First-principles data

DD-RSH-CAM gives the Pd_Ga defect in luzonite-type AlGa3As4 (ordered alloy) a distance from the Pd atom to its nearest neighbour, As (charge -2) of 2.44 Å and a displacement of the Pd atom from the lattice site (charge -2) of 0.00 Å.
DFT (r2SCAN) gives the Pd_Al defect in cubic AlGa7As8 (F-43m) (ordered alloy) (remark: this charge state isn't settled) a distance from the Pd atom to its nearest neighbour, As (charge +1) of 2.42 Å and a displacement of the Pd atom from the lattice site (charge +1) of 0.03 Å.